First-principles data

Crystal & Space group & Case & Theory & Remark & Result \\
\hline
Cd2SeTe & P-4m2 & - & WC & - & hole eff. mass (directional harmonic avg.) 0.113 m0 \\
LiNaSb2Se4 & P21/m & 2/2 superlattice & r2SCAN & doubtful: differences from other cells or methods may come from unequal k-meshes, smearings or other settings & hole eff. mass (directional harmonic avg.) 0.420 m0 \\
3R-MoSSe & R3m & - & PBE+D3(BJ) & - & hole eff. mass (directional harmonic avg.) 0.774 m0; G_H 42.77 GPa; Hill-averaged Young's modulus 103.6 GPa; C11 209.0 GPa; C12 49.45 GPa; C13 17.33 GPa \\
TiSrO3 & P4mm & - & PBEsol & doubtful & hole eff. mass (directional harmonic avg.) 1.162 m0 \\
Zn2TeSe & P3m1 & - & PBE+D3 & - & hole eff. mass (directional harmonic avg.) 0.213 m0 \\
Ga6P5As & Cm & - & PBE & - & hole eff. mass (directional harmonic avg.) 0.198 m0 \\
ZnCdHg2S4 & Pm & 1 + 1 superlattice & PBEsol & doubtful: the gap is so narrow that the bands may be inverted & hole eff. mass (directional harmonic avg.) 0.127 m0 \\
TaN & I41md & - & PBE & - & hole eff. mass (directional harmonic avg.) 0.178 m0 \\